According to HSE06, substitutional aluminum on the titanium site adjacent to an oxygen monovacancy in tetragonal strontium titanate (I4/mcm) (charge +2, spin 1/2, on the O site with 4 Sr and 2 Ti at a mean 2.49 Å, about C1 symmetry, nucleus: Sr with 12 O at 2.65 to 2.91 Å, 2.79 Å from the atom with the most spin) (remark: some of the distortion may be the host's own) has a quadrupole coupling eQVzz/h of ⁸⁷Sr of -13.4 MHz, a field-gradient asymmetry η of 0.72, a net spin on the atom (in its Voronoi cell) of -0.005 electrons, a net s spin on the atom (in its PAW sphere) of -0.003 electrons and a net d spin on the atom (in its PAW sphere) of -0.003 electrons.